Simulation summary

| compound | space group | case | theory | remark | result |
|---|---|---|---|---|---|
| Mo | Im3̄m | (210) cleavage, cut between atomic planes 0.70 Å apart | r²SCAN | r2SCAN probably overstates the clean faces' magnetism | traction (at a rigid opening of 1.4 Å) 26.5 GPa; traction (at a rigid opening of 1.9 Å) 17.2 GPa; traction (at a rigid opening of 2.6 Å) 8.82 GPa; traction (at a rigid opening of 3.6 Å) 2.85 GPa |
| Rh | Fm3̄m | (111) cleavage with Cu replacing Rh atoms at the fracture plane, 4.0 Cu per nm² or 1 per 4 primitive cells of the plane, neutral cell, cut between atomic planes 2.19 Å apart | r²SCAN | r2SCAN probably overstates the clean faces' magnetism | traction (at a rigid opening of 0.25 Å) 27.4 GPa; traction (at a rigid opening of 0.45 Å) 32.6 GPa; traction (at a rigid opening of 0.65 Å) 30.7 GPa; traction (at a rigid opening of 0.9 Å) 25.3 GPa; traction (at a rigid opening of 1.4 Å) 14.3 GPa; traction (at a rigid opening of 2.2 Å) 4.80 GPa |
| HfS₂ | P3̄m1 | (101̄0) cleavage, 1T polytype, cut between atomic planes 1.05 Å apart, with S outermost on both sides | r²SCAN+rVV10 | - | traction (at a rigid opening of 1.05 Å) 11.5 GPa; traction (at a rigid opening of 1.4 Å) 7.52 GPa; traction (at a rigid opening of 1.9 Å) 3.89 GPa; traction (at a rigid opening of 2.6 Å) 1.72 GPa; traction (at a rigid opening of 3.6 Å) 0.64 GPa |
| MoSi₂ | I4/mmm | (001) cleavage with Sb replacing Si atoms at the fracture plane, C11b structure, 2.44 Sb per nm² or 1 per 4 primitive cells of the plane, neutral cell, cut between atomic planes 1.33 Å apart, with Si outermost on both sides | r²SCAN | - | traction (at a rigid opening of 2.2 Å) 3.99 GPa |
| TaN | P6̄m2 | (101̄1) cleavage, WC-type structure, cut between atomic planes 1.59 Å apart, with Ta outermost on one side and N on the other | r²SCAN | r2SCAN probably overstates the clean faces' magnetism | traction (at a rigid opening of 0.15 Å) 35.3 GPa; traction (at a rigid opening of 0.3 Å) 53.6 GPa; traction (at a rigid opening of 0.45 Å) 60.9 GPa; traction (at a rigid opening of 0.54 Å) 61.9 GPa; traction (at a rigid opening of 0.6 Å) 61.6 GPa; traction (at a rigid opening of 0.8 Å) 55.3 GPa |
| TiSi₂ | Cmcm | (010) cleavage, C49 structure, axes a < c < b, cut between atomic planes 1.57 Å apart, with Si outermost on both sides | r²SCAN | - | traction (at a rigid opening of 0.15 Å) 15.2 GPa; traction (at a rigid opening of 0.3 Å) 24.1 GPa; traction (at a rigid opening of 0.45 Å) 28.2 GPa; traction (at a rigid opening of 0.55 Å) 28.8 GPa; traction (at a rigid opening of 0.6 Å) 28.7 GPa; traction (at a rigid opening of 0.8 Å) 26.1 GPa |